Computed values

TlCuBr5 in C2/c was studied in r²SCAN+rVV10 shifted to the HSE06 gap, where its refractive index at long wavelengths equals 2.67, its electronic permittivity equals 7.14, its birefringence at long wavelengths equals 1.081, its birefringence at 589 nm equals 1.215, its onset of direct absorption at 1 per μm equals 1.69 eV and its theoretical onset above band gap equals 0.27 eV. MnAl2I2Cl6 in C2/m was studied in r²SCAN+U+rVV10 shifted to the HSE06 gap, where its refractive index at long wavelengths equals 1.75, its electronic permittivity equals 3.05, its refractive index at 589 nm equals 1.78, its birefringence at long wavelengths equals 0.124, its birefringence at 589 nm equals 0.139 and its Abbe number equals 34. Within r²SCAN+rVV10 shifted to the HSE06 gap, C16H16 in P21/c is found to have a refractive index at long wavelengths of 1.85, an electronic permittivity of 3.43, a refractive index at 589 nm of 1.93, a birefringence at long wavelengths of 0.404, a birefringence at 589 nm of 0.485 and a Abbe number of 14. Within r²SCAN+U shifted to the HSE06 gap, AgNi(SO4)2 in P-1 is found to have a refractive index at long wavelengths of 2.40, an electronic permittivity of 5.78, a refractive index at 589 nm of 1.47, a birefringence at long wavelengths of 1.175, a birefringence at 589 nm of 0.919 and an onset of direct absorption at 1 per μm of 1.30 eV.